Computed values

r2SCAN predicts that the neutral aluminum self-interstitial (Al_i) in Al4ScN5 (space group #119) (supercell of 50 atoms) has a net magnetic moment of the simulation cell (spin only) of 1 μB and a maximum spin magnetic moment on a single atom of 0.219 μB.